[transition-state theory on HSE06-D3(BJ)//r2SCAN+rVV10] amorphous HfO2 with 6.7 OH per nm², reaction O-H* + Hf(NMe2)4 → O-Hf(NMe2)3* + HNMe2 (Hf(NMe2)4 = tetrakis(dimethylamido)hafnium) at a full inhibitor layer of 1,2-ethanedithiol (bound by ethanedithiol + OH* → C2H5S2* + H2O; 3.3 per nm²), 1.19 nm² cell, gas at 10 Pa (remark: not checked against measurements; a surface atom is drawn up, over an unknown barrier; from a constrained structure, not a true saddle; one patch of a glass that a learned potential made; with estimated vibrations): log₁₀ of the net reaction rate per surface site (s⁻¹) at 150 °C, side reactions ignored = -14.9, log₁₀ of the net reaction rate per surface site (s⁻¹) at 250 °C, side reactions ignored = -13.1, log₁₀ of the net reaction rate per surface site (s⁻¹) at 350 °C, side reactions ignored = -11.8